crystal  case  method  remark  Zn 2p3/2 relative binding energy (substrate line set to zero) [eV]
bare wurtzite ZnO(10-10)  surface Zn atom (bonded to 3 O, and to Cl of the adsorbate; 0.1 Å below the adsorbate-free surface's top heavy atom) beside the adsorbed product of the step TiCl3* → TiCl2* + Cl* (earlier: TiCl4 dissociates at its bond to Cl), coverage 0.75 per nm²  PBEsol ΔSCF on r²SCAN+rVV10 geometries  its lab check passed, but had no case like this; the product may have lower forms  0.91